Computed values

compound	symmetry	functional	remark	BaAg2HfSe4–BaAg2HfS4 mixing energy (I222 endmembers as reference) [meV per atom]
BaAg2HfSe3S	No. 1	rev-vdW-DF2	doubtful: the cells may differ in a second way, such as a distortion that only some of them made, so their differences needn't come from the stated change	1.903